| crystal | system | theory | remark | ground-state Bader charge of O [e] | Bader atomic charge q(O) in the core-hole final state, hole charge counted [e] | range of initial-state O 1s core-level shifts among like atoms (max − min) [eV] |
|---|---|---|---|---|---|---|
| am-SiO2 with a surface OH concentration of 4.1 per nm² | surface O atom (bonded to Si, and to B of the adsorbate; 0.5 Å below the adsorbate-free surface's top heavy atom; one of 2 alike) beside the adsorbed product of the step O-H* + O-B(OH)2* → (O)2B(OH)* + H2O (earlier: BCl3 binds at O-H and loses Cl as HCl, then H2O replaces the grafted group's Cl with OH, releasing HCl (twice)), adsorbed at a surface density of 0.69 × 10¹⁴ per cm² | r²SCAN on r²SCAN+rVV10 geometries | one small patch, and a learned potential made the glass; the surface is metastable, as it has a lower form; the product may have lower forms | -1.60 | -0.88 | 0.26 |